With HSE06 on r2SCAN geometries, we obtain for an O atom (bonded to 1 In and 2 Ga; 3.91 Å from the defect) at an O vacancy holding one H (charge +1; as H on metal; the missing O was bonded to 2 In and 1 Ga; nearest metals Ga at 1.9 Å, In at 2.1 Å, In at 2.5 Å, Ga at 3.5 Å and In at 3.5 Å) in a-InGaZnO4 obtained at a quenching rate of 270 K ps⁻¹ (remark: such values missed their lab check; a learned potential made the glass) a ¹⁷O quadrupole coupling constant (C_Q) of 4.41 MHz.